First-principles data

[optB88-vdW] Rb₂AuAgSe₂ (C2/m): enthalpy of formation = -0.77 eV per atom
[DFT-PBEsol] MgPdTe (F-43m): Hill-averaged Poisson ratio = 0.362, longitudinal sound speed in the polycrystalline material = 4.198 km s⁻¹, transverse acoustic velocity vT in polycrystalline form = 1.950 km s⁻¹, ΘD (elastic) = 236.7 K
[PET-OMat-S (machine-learned potential)] GaAlB₂P₄ (Pm): enthalpy of formation = -0.19 eV per atom
[DFT-PBEsol] K₂ZnSnSeTe₃ (Cm): cell volume per atom = 34.3 Å³/atom
[OFR2] Ta₂AuMg (P4/mmm): cell volume per atom = 17.7 Å³/atom
[PET-OMat-S (machine-learned potential)] La₂Ir₃Ge (R-3m): elastic stiffness constant C44 = 13.94 GPa, Hill-averaged Poisson ratio = 0.383
[HSE12] Mg₂Pd₃Zn (P4/mmm): minimum optical phonon frequency ω_min at the Γ point (imaginary modes negative) = 80.60 cm^-1
[PET-OMat-S (machine-learned potential)] CaZrB4 (P6/mmm): cell volume per atom = 11.2 Å³/atom
[DFT-HSE06] RhAg₄ (I4/m), -1.2% [001] uniaxial strain: density of states N(E) averaged over approximately EF ± 0.2 eV = 0.289 states/eV per atom, strain energy = 0.376 meV per atom, uniaxial stress (+ tensile, − compressive) = -0.674 GPa
[r2SCAN+D3(BJ)] Sb2Se2Te (R-3m), -2% uniaxial strain along [11-20]: minimum optical phonon frequency ω_min at the Γ point (imaginary modes negative) = 44.25 cm^-1
[DFT-r2SCAN] B₄P₂AsSb (P3m1): me* = 0.34 m_0
[r2SCAN+rVV10] PbTa2O6 (P4/mmm), +1.5% uniaxial strain along [001]: cell volume per atom = 13.9 Å³/atom